DFT results

HSE06 ΔSCF on r2SCAN+rVV10 geometries gives a surface O atom (bonded to H and Si, and to Al of the adsorbate; donating an H bond to O; level with the adsorbate-free surface's top heavy atom) beside the adsorbed product of the step O-AlMe(OiPr)* + O3 → O-Al(OiPr)(CH2-OOOH)* (earlier: AlMe2(OiPr) monomer binds at O-H and loses Me as CH4) on (101) surface of α-cristobalite SiO2 with a single-silanol density of 4.9 nm⁻² (adsorption density 0.61 nm⁻²) (remark: its lab check passed, but had no case like this; the product may have lower forms) a core-level O 1s binding energy (from the vacuum level of the adsorbate-free surface, calibrated to one measured line) of 539.34 eV and a core-level O 1s binding-energy shift (relative to the substrate's own line) of 1.39 eV. GGA-PBEsol predicts that a tungsten substitutional on hafnium (W(Hf)) in monoclinic hafnia (charge state +2) has a distance from W to O (the 4th to 5th nearest O) of 2.02 Å, a stretching force constant between W and O (the 4th to 5th nearest O) of 6.4 eV/Å², a distance from W to O (the 6th nearest O) of 2.12 Å, a stretching force constant between W and O (the 6th nearest O) of 2.4 eV/Å², a distance from W to O (the 7th nearest O) of 2.16 Å and a stretching force constant between W and O (the 7th nearest O) of -1.2 eV/Å². optB88-vdW//rev-vdW-DF2 gives the reaction Rh(C2H4)2(acac)(g) + 43/2 O3(g) → Rh(s) + 7 CO2(g) + 2 CO(g) + 43/2 O2(g) + 15/2 H2O(g) (acac: acetylacetonate) (remark: this method missed its lab check, putting depositions too far uphill) an electronic reaction energy of -72.07 eV, a reaction free energy with each gas at 1 bar (200 °C) of -82.66 eV, a reaction free energy with each gas at 1 bar (300 °C) of -84.90 eV and a reaction free energy with each gas at 1 bar (400 °C) of -87.09 eV. rev-vdW-DF2 on r2SCAN+rVV10 geometries predicts that the reaction P-O + NH3 → P-NH2 + H-O of one molecule with one P-O bond in borophosphosilicate glass (BPSG) with 3 B and 2 P atoms per 14 Si atoms (Si28B6P4O75 cell) (at one 1.58 Å bond picked for a low transition state and for a low product, with the attacked P bonded to 4 O, and the leaving O to 1 P and 1 Si at an angle of 122° to the bond) (remark: the same calculation in r2SCAN+rVV10 missed its lab check on reaction energies; the glass is a bond-switching model; other bonds change too) has a reaction energy (from the free gas and the empty glass, negative if favourable) of -0.57 eV. r2SCAN+rVV10 predicts that a C atom (bonded to 3 H and N; one of 4 alike) of intact adsorbed SiMe2(NMe2)2 on monoclinic ZrO2(-111) hydroxylated to 4.5 bridged OH groups/nm² (adsorption density 0.75 nm⁻²) (remark: a bond of the surface opens) has a shortest bond length C-H of 1.08 Å, a longest bond length C-H of 1.10 Å, a bond length C-N of 1.49 Å and a height above the adsorbate-free surface's top heavy atom of 2.0 Å. DD-PBE0 gives V_O in a-Ga-Zn-O (Ga:Zn = 2:1) (avg. over sites) (remark: a learned potential made the glass; not checked against measurements) a lowest single-hop barrier (charge +2, the vacancy moves) of 0.85 eV. scalar-relativistic MP2 predicts that an isolated pair of neutral Cd and Ta atoms (lowest electronic state found, relative to the separate atoms) (remark: not checked against measurements) has an interaction energy (0.45 Å apart) of 5413.5 eV, an interaction energy (0.9 Å apart) of 413.3 eV and an interaction energy (1 Å apart) of 255.6 eV. harmonic transition-state theory on rev-vdW-DF2 gives the elementary step Si2Cl6* + * → SiCl2SiCl3* + Cl* on tetragonal MoSi2(112) with Si termination (remark: this method missed its lab check on barriers; the saddle is mainly another motion than the bond's breaking) a log10 of the forward rate constant in s⁻¹ (200 °C) of 8.9, a log10 of the forward rate constant in s⁻¹ (300 °C) of 9.5, a log10 of the forward rate constant in s⁻¹ (400 °C) of 9.9, a log10 of the backward rate constant in s⁻¹ (300 °C, per site at unit coverages) of -4.1 and a log10 of the reaction probability per collision from the gas (300 °C) of -2.8. r²SCAN gives an extra Ga atom in ordinary-density amorphous SiO2 built by bond switching (q = +3, midgap Fermi level, mean over the most stable site in each supercell) (remark: not checked against measurements; the glass is a bond-switching model) a solution energy (against bulk Ga) of 7.13 eV and a solution energy (against a free Ga atom) of 4.29 eV. CCSD(T)//ωB97X-D3(BJ) gives the H-loss channel forming MoO2Cl⁻ in DEA to gaseous MoO2HCl (remark: not checked against measurements; some of this molecule's thresholds have a large triples correction; a ground state's spin is unsure) a thermochemical threshold energy at 0 K of 0.57 eV. RPBE on rescaled r2SCAN geometries predicts that a free-standing 2.12 nm diameter [2-1-10] nanowire of Os (space group P63/mmc) (69 atoms per repeat) (remark: not checked against measurements) has an excess energy over the bulk crystal (0 K) of 0.541 eV/atom and an excess energy per nominal surface area (0 K) of 3.22 J/m². r²SCAN predicts that a Ga atom (bonded to 4 O; 3.43 Å from the defect) at an O vacancy (charge 0; the missing O was bonded to 3 Ga; nearest metals Ga at 1.5 Å, Ga at 1.6 Å, Ga at 2.3 Å, In at 3.1 Å and Ga at 3.4 Å) in amorphous In-Ga-O with In:Ga = 1:5 (remark: such values missed their lab check; a learned potential made the glass) has a quadrupole coupling C_Q of ⁷¹Ga of 10.5 MHz and a field-gradient asymmetry η of 0.75. binary-encounter-Bethe (BEB) theory on Hartree-Fock orbitals with an ωB97M-V threshold predicts that gaseous TaF5(PMe3) (name: pentafluoro(trimethylphosphine)tantalum) (remark: not checked against measurements; Hartree-Fock's electronic state may differ from DFT's) has an electron-impact ionization rate coefficient (Maxwellian electrons, kT = 2 eV) of 1.4e-16 m³/s, an electron-impact ionization rate coefficient (Maxwellian electrons, kT = 3 eV) of 1.4e-15 m³/s, an electron-impact ionization rate coefficient (Maxwellian electrons, kT = 5 eV) of 1.3e-14 m³/s and an electron-impact ionization rate coefficient (Maxwellian electrons, kT = 10 eV) of 8.9e-14 m³/s. scalar-relativistic Hartree-Fock predicts that the isolated neutral V–Re diatomic system (lowest potential curve found, separated-atom asymptote set to zero) (remark: not checked against measurements; lacks spin-orbit coupling, which matters here) has an interaction energy (1.6 Å apart) of 8.896 eV and an interaction energy (1.8 Å apart) of 4.720 eV. r²SCAN predicts that an O atom (bonded to 1 Ga and 2 Zn; 3.12 Å from the defect) at an O vacancy holding one H (charge +1; as H on metal; the missing O was bonded to 1 In and 2 Ga; nearest metals Ga at 1.5 Å, Ga at 2.0 Å, In at 2.5 Å, In at 3.2 Å and Ga at 3.6 Å) in amorphous InGaZnO4 quenched at 3 K/ps (remark: not checked against measurements; a learned potential made the glass; includes a lasting rearrangement of the glass; without the cell's charged background, about 0.2 eV higher per unit of positive charge; with the core hole its sign may differ) has an initial-state O 1s binding-energy shift (relative to its element's mean in the defect-free film) of -0.18 eV and an initial-state O 1s binding-energy shift (relative to the same atom without the defect) of -0.25 eV. transition-state theory on optB88-vdW//r2SCAN+rVV10 gives the reaction O-H* + Ru(EtCp)2 → O-Ru(EtCp)* + EtCpH (Ru(EtCp)2 = bis(ethylcyclopentadienyl)ruthenium) at a full inhibitor layer of acetic acid (bound by AcOH + OH* → C2H3O2* + H2O; 4.1 per nm²), less one molecule per cell, on amorphous TiO2 with 4.1 OH/nm² (cell footprint 1.46 nm², gas pressure set to 10 Pa) (remark: not checked against measurements; an unconfirmed saddle; one patch of a glass that a learned potential made; the separated products may be too high; with estimated vibrations) a log10 of the net rate per site in s⁻¹, ignoring competing reactions (150 °C) of -12.1, a log10 of the net rate per site in s⁻¹, ignoring competing reactions (250 °C) of -9.6 and a log10 of the net rate per site in s⁻¹, ignoring competing reactions (350 °C) of -8.3. binary-encounter-Bethe (BEB) theory on Hartree-Fock orbitals with an ωB97M-V threshold gives gaseous AgBr (name: silver monobromide) (remark: not checked against measurements; its ionization threshold is unsure; Hartree-Fock's electronic state may differ from DFT's) a peak total electron-impact ionization cross section of 9.84 Å² and an electron energy at the peak of the ionization cross section of 64 eV. r2SCAN on HSE06 geometries gives O on C's site in 3C-SiC (space group F-43m) (3C polytype, charge +1, spin 1/2, about Td symmetry, nucleus: Si with 4 C at 1.88 to 1.92 Å, 2.99 Å from the atom with the most spin, mean of 12 alike) (remark: the cell is far too small for this state) a net spin on the atom (in its Voronoi cell) of 0.009 electrons. ωB97X-D3(BJ) predicts that gaseous Mg(OAc)⁻ (singlet, anion of: (acetato)magnesium) has a zero-point energy of 1.370 eV, a lowest harmonic wavenumber of 47 cm-1 and a highest harmonic wavenumber of 3166 cm-1. CCSD(T)//ωB97X-D3(BJ) predicts that the exchange reaction WOCl4(g) + Al(C2H5)3(g) → WO(C2H5)Cl3(g) + Al(C2H5)2Cl(g) (remark: not checked against measurements) has a reaction enthalpy at 298 K of -92.6 kJ/mol. r2SCAN + T-matrix and Boltzmann transport gives Ga on Ge's site in diamond-cubic Ge (space group Fd-3m) (charge -1, no free-carrier scattering, 1e20 defects/cm³) (remark: this method missed its lab check on dopants that give free carriers) a mean phonon-defect scattering rate (0.5 THz) of 0.0029 ns⁻¹, a mean phonon-defect scattering rate (1 THz) of 0.050 ns⁻¹, a mean phonon-defect scattering rate (1.5 THz) of 0.34 ns⁻¹, a mean phonon-defect scattering rate (2 THz) of 4.4 ns⁻¹, a mean phonon-defect scattering rate (3 THz) of 7.0 ns⁻¹ and a mean phonon-defect scattering rate (4 THz) of 1.9 ns⁻¹. r2SCAN-D4//ωB97X-D3(BJ) gives the reactant complex of the gas-phase reaction Si(CH3)3(NHSi(CH3)3) + HOSiH2OSiH2OH → Si(CH3)3(OSiH2OSiH2OH) + Si(CH3)3(NH2) (singlet; path: proton relay through the neighboring OH; second reactant: a molecular model of a pair of neighbouring silanols; surface modeled: silica) (remark: not checked against measurements) an enthalpy at 298 K relative to the separated reactants of -48.4 kJ/mol. transition-state theory on r2SCAN+rVV10 gives the reaction MoCl5 → MoCl4* + Cl* at a full inhibitor layer of 1,2,4-triazole (bound by triazole → C2H2N3* + ½ H2; 5.6 per nm²), less one molecule per cell, on bare TiN(100) surface (cell footprint 1.78 nm², gas pressure set to 10 Pa) (remark: not checked against measurements; from a constrained structure, not a true saddle; with estimated vibrations) a log10 of the reverse rate constant in s⁻¹ (400 °C) of 12.2 and a log10 of the forward rate per site in s⁻¹, ignoring the reverse reaction (400 °C) of 4.1. harmonic transition-state theory on r2SCAN+rVV10//rev-vdW-DF2 gives the TiSi(210) surface step from Ti(CH3)2* + H* to Ti(CH3)* + CH4* (reaction on the Si-terminated slab, bulk cell b < c < a) (remark: the same calculation in rev-vdW-DF2 missed its lab check on barriers; the saddle is only one stage's, and another may be higher; DFT didn't follow the whole path) a log10 of the backward rate constant in s⁻¹ (300 °C, per site at unit coverages) of 9.1.